film of tetragonal Zr₃Si(110) on M'-type GdTaO₄(001) by r²SCAN+rVV10 (remark: this method failed a lab check: work of separation) => W_sep 2.37 J m-2
tetragonal NbP(001) on cubic SiGe(110) by r²SCAN+rVV10 with HSE06 band edges (remark: this method failed a lab check: a barrier's change between two metals on one substrate) => electron barrier height 0.867 eV, hole barrier height 0.142 eV
TiW4 (C2/m), (40-1) surface by r2SCAN => surface energy 3.16 J m-2
Y₃HfN₄ (Cmmm, no. 65) by r2SCAN => average volume per atom 13.7 Å3/atom
film of body-centered cubic V(100) on tetragonal BaZrN₂(001) by r²SCAN+rVV10 (remark: this method failed a lab check: work of separation) => W_sep 1.75 J m-2
tetragonal FePt(100) on cubic GaP(110) by r²SCAN+rVV10 with HSE06 band edges (remark: this method failed a lab check: a barrier's change between two metals on one substrate) => electron barrier height 1.28 eV, hole barrier height 0.928 eV
B3 BeTe(110) with a tetragonal AgGaS₂(101) overlayer by r²SCAN+rVV10 with HSE06 band edges => valence-band offset (AgGaS₂ minus BeTe) -0.926 eV, conduction-band offset (AgGaS₂ minus BeTe) -1.04 eV
LaAlO₃(112̄0) with a Ta(110) overlayer by r²SCAN+rVV10 with HSE06 band edges => electron barrier height 1.15 eV
film of B2 HoHg(110) on cubic YbHg(110) by r²SCAN+rVV10 => W_sep 2.25 J m-2, shortest nearest-neighbour distance across the interface 3.14 Å, ΔΦ (HoHg relative to YbHg) 0.371 eV
Immm V3B4(001) on Pnma YCuS2(100) by r²SCAN+rVV10 (remark: this method failed a lab check: work of separation) => W_sep 1.51 J m-2
film of tetragonal Sn(101) on cubic BAs(110), lattice match 3 by r²SCAN+rVV10 (remark: this method failed a lab check: work of separation) => W_sep 1.29 J m-2
1L-SnO/1L-BiOI by HSE06 with r²SCAN's spin-orbit shift => calculated band gap of BiOI 2.01 eV, calculated band gap of SnO 3.96 eV
film of monoclinic Hf₂Te(100) on fcc Cu(100), lattice match 3 by r²SCAN+rVV10 => W_sep 2.31 J m-2, shortest nearest-neighbour distance across the interface 2.56 Å, ΔΦ (Hf₂Te relative to Cu) -0.590 eV
Fm-3m PrH2(110) on R-3c GaBO3(10-14) by r²SCAN+rVV10 (remark: this method failed a lab check: work of separation) => W_sep 1.34 J m-2
film of monoclinic HgCdO₂(100) on cubic TbNiSb(110) by r²SCAN+rVV10 => W_sep 2.22 J m-2, shortest nearest-neighbour distance across the interface 2.01 Å, interface dipole potential step ΔV 1.10 eV
Pnma SrNbO3(101) on Pm-3m CoAl(110), fit 4 by r²SCAN+rVV10 => W_sep 2.86 J m-2, shortest nearest-neighbour distance across the interface 2.03 Å, ΔΦ (SrNbO₃ relative to CoAl) -2.76 eV
film of 3C-Ag(110) on monoclinic As₂Se₃(010), lattice match 2 by r²SCAN+rVV10 => shortest nearest-neighbour distance across the interface 2.59 Å, interface dipole potential step ΔV -0.227 eV
film of rhombohedral GeTe(112̄0) on cubic Y₂O₃(110) by r²SCAN+rVV10 => W_sep 0.795 J m-2, shortest nearest-neighbour distance across the interface 1.84 Å, interface dipole potential step ΔV 1.96 eV
Rh deposited on ZnSe(110) by r²SCAN with HSE06 band edges (remark: this method failed a lab check: a barrier's change between two contacts on one III–V crystal; this method failed a lab check: a barrier's change between two nitrides or other such compounds on Si or Ge) => electron barrier height 0.936 eV, hole barrier height 1.35 eV
F-43m ZnTe(110) on C2/m Ga4GeO8(001) by r²SCAN+rVV10 with HSE06 band edges => valence-band offset (ZnTe minus Ga₄GeO₈) 3.16 eV, conduction-band offset (ZnTe minus Ga₄GeO₈) 0.944 eV
film of rhombohedral TlBiS₂(101̄4) on cubic PbSe(110) by r²SCAN+rVV10 => W_sep 0.500 J m-2, shortest nearest-neighbour distance across the interface 2.88 Å, interface dipole potential step ΔV -0.206 eV
film of cubic YMg(111) on hexagonal Ti₂AlC(0001) by r²SCAN+rVV10 => W_sep 2.80 J m-2, shortest nearest-neighbour distance across the interface 2.88 Å, ΔΦ (YMg relative to Ti₂AlC) -1.54 eV
orthorhombic Pd₂B(010) on stannite-type Cu₂CdGeTe₄(001) by r²SCAN+rVV10 with HSE06 band edges (remark: this method failed a lab check: a barrier's change between two metals on one substrate) => electron barrier height 0.224 eV, hole barrier height 0.302 eV
P6/mmm NbAu2(10-11) on Im-3m W(110) by r²SCAN+rVV10 => W_sep 4.73 J m-2, shortest nearest-neighbour distance across the interface 2.65 Å, ΔΦ (NbAu₂ relative to W) -0.0584 eV